DFT results

crystal	case	method	remark	result
gaseous ScCl3(C2H4)	name: trichloro(ethylene)scandium	ωB97X-D3(BJ)	-	E_ZPE 1.557 eV
gaseous InCl(NEt2)⁺	singlet, cation of: chloro(diethylamido)indium	ωB97X-D3(BJ)	the ion is at best metastable	E_ZPE 3.815 eV
gaseous Ru(PhEt)(dmbd)⁻	doublet, anion of: (2,3-dimethylbutadiene)(ethylbenzene)ruthenium	ωB97X-D3(BJ)	the ion is at best metastable	E_ZPE 8.152 eV
gaseous MnCl⁺	sextet, cation of: manganese monochloride	ωB97X-D3(BJ)	-	E_ZPE 0.030 eV; vibrational wavenumber in the harmonic approximation 488 cm^-1
gaseous TeO(OH)2	name: dihydroxooxotellurium	ωB97X-D3(BJ)	-	E_ZPE 0.818 eV; minimum harmonic frequency ω_min 192 cm^-1; highest harmonic vibrational frequency 3809 cm^-1
gaseous PO2Cl⁻	doublet, anion of: chlorodioxophosphorus	ωB97X-D3(BJ)	-	E_ZPE 0.234 eV
gaseous MgCp	name: (cyclopentadienyl)magnesium	ωB97X-D3(BJ)	-	E_ZPE 2.290 eV
gaseous Co(CO)2(NO)(CNMe)⁺	doublet, cation of: dicarbonyl(methyl isocyanide)(nitrosyl)cobalt	ωB97X-D3(BJ)	-	E_ZPE 1.912 eV
gaseous MoBr2(CO)3⁻	doublet, anion of: dibromotricarbonylmolybdenum	ωB97X-D3(BJ)	-	E_ZPE 0.718 eV
gaseous GaCl2(NH2)	name: amidodichlorogallium	ωB97X-D3(BJ)	-	E_ZPE 0.765 eV; minimum harmonic frequency ω_min 126 cm^-1; highest harmonic vibrational frequency 3744 cm^-1
gaseous InMe3(CO)⁻	doublet, anion of: carbonyltrimethylindium	ωB97X-D3(BJ)	-	E_ZPE 3.001 eV
gaseous TiHCl2	name: dichlorohydridotitanium	ωB97X-D3(BJ)	-	E_ZPE 0.210 eV
gaseous Mo(CO)4(N2)	name: tetracarbonyl(dinitrogen)molybdenum	ωB97X-D3(BJ)	-	E_ZPE 1.131 eV
gaseous ZrMeCl3⁻	doublet, anion of: trichloro(methyl)zirconium	ωB97X-D3(BJ)	-	E_ZPE 1.008 eV; minimum harmonic frequency ω_min 64 cm^-1; highest harmonic vibrational frequency 3098 cm^-1
gaseous ZrF⁺	triplet, cation of: zirconium monofluoride	ωB97X-D3(BJ)	-	E_ZPE 0.046 eV; vibrational wavenumber in the harmonic approximation 747 cm^-1
gaseous ZrO(OH)⁻	singlet, anion of: hydroxooxozirconium	ωB97X-D3(BJ)	-	E_ZPE 0.405 eV
gaseous NbI3⁻	quartet, anion of: niobium triiodide	ωB97X-D3(BJ)	-	E_ZPE 0.046 eV
gaseous IrF2Cl	name: chlorodifluoroiridium	ωB97X-D3(BJ)	-	E_ZPE 0.147 eV
gaseous PtBr2(CO)2⁺	doublet, cation of: dibromodicarbonylplatinum	ωB97X-D3(BJ)	-	E_ZPE 0.518 eV; minimum harmonic frequency ω_min 65 cm^-1; highest harmonic vibrational frequency 2326 cm^-1
gaseous Mo(PhEt)(CO)⁻	doublet, anion of: carbonyl(ethylbenzene)molybdenum	ωB97X-D3(BJ)	-	E_ZPE 4.459 eV
gaseous MePO3H2	name: methylphosphonic acid	ωB97X-D3(BJ)	-	E_ZPE 1.963 eV
gaseous GeMeI⁻	doublet, anion of: iodo(methyl)germanium	ωB97X-D3(BJ)	-	E_ZPE 0.977 eV; minimum harmonic frequency ω_min 141 cm^-1; highest harmonic vibrational frequency 3114 cm^-1
gaseous CF3CHFCHF2⁺	doublet, cation of: 1,1,1,2,3,3-hexafluoropropane	ωB97X-D3(BJ)	-	E_ZPE 1.525 eV
gaseous CF3C≡CF⁺	doublet, cation of: tetrafluoropropyne	ωB97X-D3(BJ)	-	E_ZPE 0.719 eV; minimum harmonic frequency ω_min 94 cm^-1; highest harmonic vibrational frequency 2352 cm^-1
gaseous C6H5F⁺	doublet, cation of: fluorobenzene	ωB97X-D3(BJ)	-	E_ZPE 2.511 eV
gaseous FeBr	name: iron monobromide	ωB97X-D3(BJ)	a ground state's spin is unsure	E_ZPE 0.019 eV; vibrational wavenumber in the harmonic approximation 302 cm^-1
gaseous ZnMe2(PMe3)⁺	doublet, cation of: dimethyl(trimethylphosphine)zinc	ωB97X-D3(BJ)	-	E_ZPE 5.019 eV
gaseous InH(NH3)⁻	doublet, in loosely held pieces, anion of: amminehydridoindium	ωB97X-D3(BJ)	-	E_ZPE 1.087 eV; minimum harmonic frequency ω_min 94 cm^-1; highest harmonic vibrational frequency 3608 cm^-1
gaseous BCpCl2	name: dichloro(cyclopentadienyl)borane	ωB97X-D3(BJ)	-	E_ZPE 2.477 eV
gaseous AlMe2(SH)⁻	doublet, anion of: dimethyl(sulfanyl)aluminium	ωB97X-D3(BJ)	-	E_ZPE 2.158 eV
gaseous BFCl2	name: dichlorofluoroborane	ωB97X-D3(BJ)	-	E_ZPE 0.253 eV
gaseous PO2H⁺	doublet, cation of: hydridodioxophosphorus	ωB97X-D3(BJ)	-	E_ZPE 0.411 eV